{"formula": "the aqueous cleavage of the Si-F bond of Si(OH)3-F by water (helped by NH4⁺)", "case": "3 further explicit waters, etchant at 1 mol/L, associative path", "xc": "LC-ωPBE-D3(BJ)/SMD//B3LYP-D4", "remark": "this method missed its lab check; in ωB97M-V/SMD it lies below a neighboring minimum, so is no barrier from that side", "Gibbs energy of the second transition state relative to the separated reactants (H transfer, 25 °C) [kJ/mol]": 44.7}
{"formula": "the aqueous cleavage of the B-O bond of B(OH)2-OSi(OH)3 (a cluster model of borosilicate glass) by water (helped by acetic acid)", "case": "3 further explicit waters, etchant at 1 mol/L, associative path", "xc": "LC-ωPBE-D3(BJ)/SMD//B3LYP-D4", "remark": "this method missed its lab check; in ωB97M-V/SMD it lies below a neighboring minimum, so is no barrier from that side", "Gibbs energy of the second transition state relative to the separated reactants (2 H transfers, 25 °C) [kJ/mol]": 35.5}
{"formula": "reaction in which HF, acting with H3PO4, splits the Si–O bond of Si(OSiH3)2(CH3)–OSiH3 (a cluster model of a low-dielectric-constant organosilicate) in water", "case": "reactants plus 3 explicit H2O, preformed etchant complex conc. 1 M, associative mechanism", "xc": "PBE0-D3(BJ)/SMD//B3LYP-D4", "remark": "this method missed its lab check; in ωB97M-V/SMD it lies below a neighboring minimum, so is no barrier from that side", "Gibbs energy of the second transition state relative to the separated reactants (2 H transfers, 25 °C) [kJ/mol]": 63.4}
{"formula": "Si-N bond breaking by H2O (aqueous, Si3N4 cluster model Si(NHSiH3)3-NH2)", "case": "model with 3 extra explicit waters, reacting associatively in pure water", "xc": "LC-ωPBE-D3(BJ)/SMD//B3LYP-D4", "remark": "this method missed its lab check; in ωB97M-V/SMD it lies below a neighboring minimum, so is no barrier from that side", "Gibbs energy of the second transition state relative to the separated reactants (Si-N breaks, 25 °C) [kJ/mol]": 7.4}
{"formula": "the aqueous cleavage of the Si-O bond of Si(OSiH3)2(OH)-OSiH3 (a cluster model of SiO2) by acid hydrolysis with H3O⁺", "case": "3 further explicit waters, etchant at 1 mol/L, associative path", "xc": "ωB97M-V/SMD//B3LYP-D4", "remark": "this method missed its lab check; in ωB97M-V/SMD it lies below a neighboring minimum, so is no barrier from that side; probably too high, as the hydronium must stay beside the bond", "Gibbs energy of the second transition state relative to the separated reactants (H transfer, 25 °C) [kJ/mol]": 83.6}
{"formula": "aqueous-phase Si–N bond breaking by HF in silicon nitride modeled by the Si(NH2)2(OH)-NHSiH3 cluster", "case": "microsolvated by 3 extra waters, 1 mol/L etchant, associative route", "xc": "DLPNO-CCSD(T)/CBS//B3LYP-D4 plus ωB97M-V/SMD solvation", "remark": "this method missed its lab check; in ωB97M-V/SMD it lies below a neighboring minimum, so is no barrier from that side", "Gibbs energy of the second transition state relative to the separated reactants (H transfer, 25 °C) [kJ/mol]": -3.7, "Gibbs energy of the fifth transition state relative to the separated reactants (H transfer, 25 °C) [kJ/mol]": -16.0, "Gibbs energy of the seventh transition state relative to the separated reactants (Si-N breaks, 25 °C) [kJ/mol]": -9.5}
{"formula": "Si–O bond cleavage in Si(OH)3-OSiH3 (SiO2 cluster model) by HF with H3PO4 in aqueous solution", "case": "reactants plus 3 explicit H2O, preformed etchant complex conc. 1 M, associative mechanism", "xc": "ωB97M-V/C-PCM//B3LYP-D4", "remark": "this method missed its lab check; in ωB97M-V/SMD it lies below a neighboring minimum, so is no barrier from that side", "Gibbs energy of the second transition state relative to the separated reactants (H transfer, 25 °C) [kJ/mol]": 43.8, "Gibbs energy of the third transition state relative to the separated reactants (Si-O breaks, 25 °C) [kJ/mol]": 36.8}
{"formula": "aqueous cleavage of the Si-H bond of Si(SiH3)3-H (a cluster model of silicon) by OH⁻ with N(CH3)4⁺", "case": "reactants plus 3 explicit H2O, preformed etchant complex conc. 1 M, associative mechanism", "xc": "r2SCAN-D4/SMD//B3LYP-D4", "remark": "this method missed its lab check; in ωB97M-V/SMD it lies below a neighboring minimum, so is no barrier from that side", "Gibbs energy of the second transition state relative to the separated reactants (Si-H breaks, 25 °C) [kJ/mol]": 69.2}
{"formula": "the aqueous cleavage of the Ga-As bond of Ga(OH)2(H2O)-AsH2 (a cluster model of GaAs) by acid hydrolysis with H3O⁺", "case": "6 further explicit waters, etchant at 1 mol/L, hydrolysis", "xc": "ωB97M-V/C-PCM//B3LYP-D4", "remark": "this method missed its lab check; in ωB97M-V/SMD it lies below a neighboring minimum, so is no barrier from that side; includes the metal's uptake of water; the metal may hold too few waters", "Gibbs energy of the second transition state relative to the separated reactants (Ga-As breaks, 25 °C) [kJ/mol]": 3.5}
{"formula": "the aqueous cleavage of the Si-Si bond of SiH3-SiH3 (a cluster model of silicon) by HF2⁻", "case": "3 further explicit waters, etchant at 1 mol/L, associative path", "xc": "DLPNO-CCSD(T)/CBS//B3LYP-D4 plus ωB97M-V/SMD solvation", "remark": "this method missed its lab check; no saddle was found, so a constrained structure stands in for it; in ωB97M-V/SMD it lies below a neighboring minimum, so is no barrier from that side", "Gibbs energy of the second transition state relative to the separated reactants (Si-Si breaks, 25 °C) [kJ/mol]": 96.8}
{"formula": "H3O⁺-mediated hydrolysis of the Si–O bond of Si(OH)F2-OH in water", "case": "microsolvated by 3 extra waters, 1 mol/L etchant, associative route", "xc": "DLPNO-CCSD(T)/CBS//B3LYP-D4 plus ωB97M-V/SMD solvation", "remark": "this method missed its lab check; in ωB97M-V/SMD it lies below a neighboring minimum, so is no barrier from that side; probably too high, as the hydronium must stay beside the bond", "Gibbs energy of the second transition state relative to the separated reactants (H transfer, 25 °C) [kJ/mol]": 59.6, "Gibbs energy of the third transition state relative to the separated reactants (H transfer, 25 °C) [kJ/mol]": 60.1}
{"formula": "oxidative attack of CH3C(O)OOH on the Ge–H bond of the SiGe model cluster Ge(SiH3)F2-H in aqueous solution", "case": "3 more waters included explicitly, 1 mol dm⁻³ etchant, oxidation proceeds stepwise", "xc": "ωB97M-V/C-PCM//B3LYP-D4", "remark": "this method missed its lab check; probably too high, as this functional overestimates saddles with a long O-O bond", "Gibbs energy of the second transition state relative to the separated reactants (H-O forms, Ge-H breaks, O-O breaks and H transfer, 25 °C) [kJ/mol]": 137.3}
{"formula": "Si–N acid hydrolysis with H3O⁺(aq) at Si(OH)2-NH in cyclo-Si(OH)2NH(SiH2NH)2 (Si3N4 cluster model)", "case": "microsolvated by 3 extra waters, 1 mol/L etchant, associative route", "xc": "PBE0-D3(BJ)/SMD//B3LYP-D4", "remark": "this method missed its lab check; in ωB97M-V/SMD it lies below a neighboring minimum, so is no barrier from that side", "Gibbs energy of the second transition state relative to the separated reactants (2 H transfers, 25 °C) [kJ/mol]": 30.9, "Gibbs energy of the third transition state relative to the separated reactants (Si-N breaks, 25 °C) [kJ/mol]": 40.9}
{"formula": "the aqueous cleavage of the Si-N bond of Si(NHSiH3)(NH2)2-NH2 (a cluster model of silicon nitride) by H3PO4", "case": "3 further explicit waters, etchant at 1 mol/L, associative path", "xc": "LC-ωPBE-D3(BJ)/SMD//B3LYP-D4", "remark": "this method missed its lab check; in ωB97M-V/SMD it lies below a neighboring minimum, so is no barrier from that side", "Gibbs energy of the second transition state relative to the separated reactants (2 H transfers, 25 °C) [kJ/mol]": -28.0}
{"formula": "reaction of HF2⁻ with Ge(GeH3)F2-H (a germanium cluster model) in water that breaks the Ge–H bond", "case": "microsolvated by 3 extra waters, 1 mol/L etchant, associative route", "xc": "r2SCAN-D4/SMD//B3LYP-D4", "remark": "this method missed its lab check; in ωB97M-V/SMD it lies below a neighboring minimum, so is no barrier from that side", "Gibbs energy of the second transition state relative to the separated reactants (Ge-F forms and 2 H transfers, 25 °C) [kJ/mol]": 42.7}
{"formula": "reaction of the In2O3 model cluster In(OH)2(H2O)-OIn(OH)2(H2O) with HF2⁻ and NH4⁺ in water that breaks the In–O bond", "case": "3 additional explicit water molecules, 1 M preassociated etchant, incoming ligand binds to the metal first", "xc": "PBE0-D3(BJ)/SMD//B3LYP-D4", "remark": "this method missed its lab check; no saddle was found, so a constrained structure stands in for it; in ωB97M-V/SMD it lies below a neighboring minimum, so is no barrier from that side; includes the metal's uptake of water; the metal may hold too few waters; forms with a further bridge, which can be much lower, were left out", "Gibbs energy of the second transition state relative to the separated reactants (In-O breaks, 25 °C) [kJ/mol]": -29.6}